Simulation summary

Calculations on a (0001)-oriented surface of SrBi2Te4 [R-3m] with r2SCAN+rVV10 yield a CBM depth below vacuum (semi-local functional) of 4.35 eV and a semilocal ionisation potential IP = E_vac − EV of 5.11 eV.

Calculations on the (01-120) surface of Cd5SeS4 [R3m] with r2SCAN+rVV10 yield a CBM depth below vacuum (semi-local functional) of 4.73 eV and a semilocal ionisation potential IP = E_vac − EV of 5.94 eV.

Calculations on a (012)-oriented surface of Li2FeW2O8 [P-1] with r2SCAN+rVV10 (remark: about 0.7 eV less on a face of like energy) yield a CBM depth below vacuum (semi-local functional) of 4.03 eV and a semilocal ionisation potential IP = E_vac − EV of 4.71 eV.

With r2SCAN+rVV10, we obtain for a (110)-oriented surface of zinc-blende magnesium sulphide a CBM depth below vacuum (semi-local functional) of 2.72 eV and a semilocal ionisation potential IP = E_vac − EV of 6.83 eV.

Calculations on a (110)-oriented surface of ordered BeTe0.5Se0.5 [I-42d] with r2SCAN+rVV10 yield a CBM depth below vacuum (semi-local functional) of 3.19 eV and a semilocal ionisation potential IP = E_vac − EV of 5.74 eV.

With r2SCAN+rVV10, we obtain for the (100) surface of Cu2ZnGeTe2S2 [C2] (remark: about 0.5 eV more on a face of like energy) a CBM depth below vacuum (semi-local functional) of 4.06 eV and a semilocal ionisation potential IP = E_vac − EV of 4.64 eV.

With DFT (r2SCAN), we obtain for a (31-1)-oriented surface of Sr2Pb3O8 [C2/m] (remark: about 2.6 eV less on a face of like energy) a CBM depth below vacuum (semi-local functional) of 4.97 eV and a semilocal ionisation potential IP = E_vac − EV of 6.71 eV.

Calculations on a (121)-oriented surface of GdFeO3-type TbVO3 with r2SCAN+rVV10 (remark: 4f levels left out) yield a CBM depth below vacuum (semi-local functional) of 3.63 eV and a semilocal ionisation potential IP = E_vac − EV of 4.18 eV.

With DFT (r2SCAN), we obtain for a (010)-oriented surface of HfSnO3 [Pbam] a CBM depth below vacuum (semi-local functional) of 1.99 eV and a semilocal ionisation potential IP = E_vac − EV of 4.78 eV.

Calculations on a (01-2)-oriented surface of Y4Zr3O12 [P-1] with r2SCAN+rVV10 yield a CBM depth below vacuum (semi-local functional) of 1.96 eV and a semilocal ionisation potential IP = E_vac − EV of 6.66 eV.

With r2SCAN+rVV10, we obtain for the (001) surface of PbBrF [P4/nmm] a CBM depth below vacuum (semi-local functional) of 4.24 eV and a semilocal ionisation potential IP = E_vac − EV of 7.21 eV.

Calculations on a (110)-oriented surface of Ca5In2Sb6 [Pbam] with r2SCAN+rVV10 (remark: about 1.0 eV more on a face of like energy) yield a CBM depth below vacuum (semi-local functional) of 3.13 eV and a semilocal ionisation potential IP = E_vac − EV of 3.45 eV.

Calculations on a (010)-oriented surface of La2Hf3O9 [C2/m] with r2SCAN+rVV10 (remark: a learned potential puts a cut that couldn't be used 0.31 J/m² lower; the crystal distorts in a learned potential) yield a CBM depth below vacuum (semi-local functional) of 1.90 eV and a semilocal ionisation potential IP = E_vac − EV of 6.03 eV.

With r2SCAN+rVV10, we obtain for a (110)-oriented surface of chalcopyrite cadmium silicon arsenide [I-42d] a CBM depth below vacuum (semi-local functional) of 4.00 eV and a semilocal ionisation potential IP = E_vac − EV of 5.16 eV. Experimentally, CdSiAs2 (chalcopyrite, I-42d) has an electron affinity of 3.85 eV.

With r2SCAN+rVV10, we obtain for the (100) surface of BeO [P42/mnm] a CBM depth below vacuum (semi-local functional) of -0.51 eV and a semilocal ionisation potential IP = E_vac − EV of 7.50 eV. When BeO (P63mc) is measured, the electron affinity is 1.5 eV.

With r2SCAN+rVV10, we obtain for the (11-1) surface of PrAsO3 [P21/m] (remark: 4f levels left out) a CBM depth below vacuum (semi-local functional) of 2.63 eV and a semilocal ionisation potential IP = E_vac − EV of 5.78 eV.